Within r2SCAN with half a core hole, an O atom (neighbours Ga at 1.94 Å (which has 5 O), Zn at 2.02 Å (4 O), In at 2.11 Å (5 O), Zn at 2.27 Å (5 O)) in amorphous InGaZnO4 of low density (5.53 g/cm³) (defect-free, quenched sample 4, 1 eV broadening, energy scale calibrated to ZnO's measured peak) (remark: such values missed their lab check; a learned potential made the glass) is found to have an onset of the O K-edge absorption (where the cross-section reaches 0.25 Mb) of 531.67 eV, a centroid of the O K-edge absorption (over 528 to 548 eV) of 538.66 eV, a peak energy of the O K-edge absorption (1st of 3 peaks) of 533.8 eV, a peak energy of the O K-edge absorption (2nd of 3 peaks) of 535.9 eV and a peak energy of the O K-edge absorption (3rd of 3 peaks) of 541.8 eV.